{"compound": "scission of the Si-N bond of Si(NH2)2F-NHSiH3 (a Si3N4 model cluster) by OH⁻ in aqueous solution", "system": "no further explicit waters, etchant at 1 mol/L, associative path", "method": "ωB97M-V/SMD//B3LYP-D4", "remark": "this method missed its lab check; with so few waters the separated reactants lie too high, so the etchant seems too reactive", "Gibbs free energy of the reactant complex relative to the separated reactants at 25 °C [kJ/mol]": 3.4, "relative Gibbs energy of TS1 (Si-O formation, 25 °C, separated reactants taken as zero) [kJ/mol]": 31.6, "Gibbs free energy of the intermediate (adduct) relative to the separated reactants at 25 °C [kJ/mol]": -44.4, "Gibbs free energy ΔG at 25 °C of the second transition state, in which the Si–N bond breaks and H is transferred, referenced to infinitely separated reactants [kJ/mol]": 29.1, "Gibbs free energy of the product complex relative to the separated reactants at 25 °C [kJ/mol]": -54.4}